DFT results

crystal	symmetry	functional	result
Ta2NbRh9	P4/mmm	r2SCAN meta-GGA	interband contribution to ε2 at 0.5 eV 11; interband contribution to ε2 at 0.75 eV 25; interband contribution to ε2 at 1 eV 46; interband contribution to ε2 at 1.25 eV 33; interband contribution to ε2 at 1.5 eV 31; interband contribution to ε2 at 2 eV 48
Ca2MgBiN	P4/mmm	r2SCAN meta-GGA	interband contribution to ε2 at 3 eV 12; interband contribution to ε2 at 5 eV 11
Mn2Ni3Ge	R-3m	r2SCAN meta-GGA	interband contribution to ε2 at 0.5 eV 83; interband contribution to ε2 at 0.75 eV 48; interband contribution to ε2 at 1 eV 41; interband contribution to ε2 at 1.25 eV 37; interband contribution to ε2 at 1.5 eV 29; interband contribution to ε2 at 2 eV 21
Sr2CuGeSi2	Fmmm	r2SCAN meta-GGA	interband contribution to ε2 at 3 eV 12; interband contribution to ε2 at 5 eV 7.2
Ir4Au2B3	Amm2	r2SCAN meta-GGA	interband contribution to ε2 at 3 eV 15; interband contribution to ε2 at 5 eV 9.5
Sc5Al2	R-3m	r2SCAN meta-GGA	interband contribution to ε2 at 0.5 eV 59; interband contribution to ε2 at 0.75 eV 42; interband contribution to ε2 at 1 eV 37; interband contribution to ε2 at 1.25 eV 25; interband contribution to ε2 at 1.5 eV 21; interband contribution to ε2 at 2 eV 22
La2Cu4AuGa3	P-4m2	r2SCAN meta-GGA	interband contribution to ε2 at 0.5 eV 106; interband contribution to ε2 at 0.75 eV 53; interband contribution to ε2 at 1 eV 32; interband contribution to ε2 at 1.25 eV 26; interband contribution to ε2 at 1.5 eV 19; interband contribution to ε2 at 2 eV 14
Pt	R-3m	r2SCAN meta-GGA	interband contribution to ε2 at 3 eV 11; interband contribution to ε2 at 5 eV 4.8
Ca3Mg2In	Cmmm	r2SCAN meta-GGA	interband contribution to ε2 at 3 eV 5.6; interband contribution to ε2 at 5 eV 2.1
Ti3Mn2Al	P4/mmm	r2SCAN meta-GGA	interband contribution to ε2 at 0.5 eV 21; interband contribution to ε2 at 0.75 eV 28; interband contribution to ε2 at 1 eV 32; interband contribution to ε2 at 1.25 eV 22; interband contribution to ε2 at 1.5 eV 23; interband contribution to ε2 at 2 eV 37
Sr3Mg2Au3In	Amm2	r2SCAN meta-GGA	interband contribution to ε2 at 0.5 eV 97; interband contribution to ε2 at 0.75 eV 50; interband contribution to ε2 at 1 eV 28; interband contribution to ε2 at 1.25 eV 21; interband contribution to ε2 at 1.5 eV 16; interband contribution to ε2 at 2 eV 13
PtAu3Ga2	Cmc21	r2SCAN meta-GGA	interband contribution to ε2 at 0.5 eV 110; interband contribution to ε2 at 0.75 eV 59; interband contribution to ε2 at 1 eV 39; interband contribution to ε2 at 1.25 eV 35; interband contribution to ε2 at 1.5 eV 29; interband contribution to ε2 at 2 eV 23
EuAuAs	P63/mmc	r2SCAN meta-GGA	interband contribution to ε2 at 3 eV 12; interband contribution to ε2 at 5 eV 7.9
Hf2ZrIrAu2Al3	Amm2	r2SCAN meta-GGA	interband contribution to ε2 at 0.5 eV 34; interband contribution to ε2 at 0.75 eV 37; interband contribution to ε2 at 1 eV 29; interband contribution to ε2 at 1.25 eV 24; interband contribution to ε2 at 1.5 eV 28; interband contribution to ε2 at 2 eV 18
Ti2Pt2Cu	P4/mbm	r2SCAN meta-GGA	interband contribution to ε2 at 3 eV 13; interband contribution to ε2 at 5 eV 12
LaGaSn	P3m1	r2SCAN meta-GGA	interband contribution to ε2 at 0.5 eV 22; interband contribution to ε2 at 0.75 eV 48; interband contribution to ε2 at 1 eV 36; interband contribution to ε2 at 1.25 eV 29; interband contribution to ε2 at 1.5 eV 22; interband contribution to ε2 at 2 eV 19